First-principles data

HSE06 hybrid DFT run on tetragonal SrPt2Cd4 (space group P4_2/mnm, no. 136), neutral strontium on the platinum site (Sr_{Pt}), 28-atom host supercell, chemical potentials taken from the elemental phases (remark: doubtful: it includes the strain energy of another functional's geometry) finished: defect formation enthalpy ΔHf = 2.7 eV
DFT (PBEsol) run on monoclinic Sn2Ge4SeTe5 (space group Pm, no. 6), neutral tellurium on the germanium site (Te_{Ge}) (next to 1 Se and 5 Te), 48-atom host supercell, chemical potentials taken from the elemental phases finished: defect formation enthalpy ΔHf = 1.1 eV
WC run on tetragonal Al2PAs (space group P-4m2, no. 115), neutral missing arsenic atom (v_{As}), 32-atom host supercell, chemical potentials taken from the elemental phases (remark: doubtful: it includes the strain energy of another functional's geometry) finished: defect formation enthalpy ΔHf = 3.6 eV
r2SCAN meta-GGA run on trigonal Ca2Pd6Sn (space group P-3, no. 147), neutral calcium on the palladium site (Ca_{Pd}), 27-atom host supercell, chemical potentials taken from the elemental phases finished: defect formation enthalpy ΔHf = 0.2 eV